Simulation summary

[r²SCAN+U] ferric fluoride (space group P63/mmc): formation energy = -2.51 eV/atom; vs measured: FeF3 (trigonal, R-3c): formation enthalpy = -1042 kJ/mol
[r2SCAN meta-GGA] TiLa8P (space group C2): formation energy = -0.16 eV/atom
[r²SCAN+rVV10] BiLi2Rb (space group Fm-3m): formation energy = -0.48 eV/atom
[r²SCAN+U] Co2Cs2O5 (space group P63): formation energy = -1.21 eV/atom
[r²SCAN+rVV10] CdSrSiS4 (space group I-4): formation energy = -1.30 eV/atom
[r2SCAN meta-GGA] CdNa2Si (space group P63/mmc): formation energy = -0.10 eV/atom
[r2SCAN meta-GGA] Mo3Al4O3N6 (space group P321): formation energy = -1.65 eV/atom
[HSE06 hybrid DFT] Mg3(SO4)2(OH)2 (space group C2/m): formation energy = -1.98 eV/atom